a single Cu adatom at an A step (with a square microfacet), with Si in every second site of its edge, of Cu(111) was studied in transition-state theory on RPBE with r2SCAN+rVV10's prefactor (remark: the same calculation in r2SCAN+rVV10 missed its lab check on barriers; the added element's arrangement is assumed), where its single-path hop rate of a step-attached adatom along the step foot at 25 °C equals 1.8e+06 s⁻¹, its single-path hop rate of a step-attached adatom along the step foot at 100 °C equals 3.4e+07 s⁻¹, its single-path hop rate of a step-attached adatom along the step foot at 250 °C equals 9.8e+08 s⁻¹ and its single-path hop rate of a step-attached adatom along the step foot at 400 °C equals 6.3e+09 s⁻¹.